compound, symmetry, functional, result
ScPdCuAl, F-43m, r²SCAN, optical absorption per unit volume of a small spherical particle in water between 400 and 700 nm 27 μm²/μm³; optical absorption per unit volume of a small spherical particle in water between 700 and 1350 nm 5.0 μm²/μm³
Ti4Mn3Cu, P4/mmm, r²SCAN, wavelength at the reflectance minimum 420 nm; reflectance at the dip minimum 51 %
Ca6Ag5Si, Cmmm, r²SCAN, E_f -0.3 eV/atom
WCrIr2, I4/mmm, r²SCAN, optical absorption per unit volume of a small spherical particle in water between 400 and 700 nm 7.6 μm²/μm³; optical absorption per unit volume of a small spherical particle in water between 700 and 1350 nm 3.8 μm²/μm³